First-principles data

The reaction O-H* + AlMe3 → O-AlMe2* + CH4 (first ligand exchange) on α-quartz SiO$_2$(0001) hydroxylated with 9.7 geminal silanols per square nanometre (1.44 nm² cell) was studied in transition-state theory on RPBE//r2SCAN+rVV10 (remark: r2SCAN+rVV10 missed its lab check on barriers), where its log10 of the rate of crossing the barrier in s⁻¹ (from the gas at 1 Torr, per free site, 100 °C) equals -7.0, its log10 of the rate of crossing the barrier in s⁻¹ (from the gas at 1 Torr, per free site, 200 °C) equals -5.7, its log10 of the rate of crossing the barrier in s⁻¹ (from the gas at 1 Torr, per free site, 300 °C) equals -4.9 and its log10 of the rate of crossing the barrier in s⁻¹ (from the gas at 1 Torr, per free site, 400 °C) equals -4.3.